First-principles data

## CuAl2 [I4/mcm], isolated 3.11 nm thick (110) slab, 29 atomic layers, both faces Al-terminated and cut 1.35 Å above the next Al layer, with 4.9 F atoms/nm² adsorbed in an ordered layer on the top face
DFT (r2SCAN) results
remark: this method missed its lab check on elements' work functions
mean work function φ (upper and lower surfaces): 4.29 eV

## Nb3Al [Pm-3n], unsupported Ø 0.45 nm nanowire with [111] axial orientation, made, 8 atoms per repeat, as Al2Nb6
RPBE on rescaled r2SCAN geometries results
remark: this method missed its lab check on elements' work functions; partly reconstructed from the ideal cut
Φ: 3.46 eV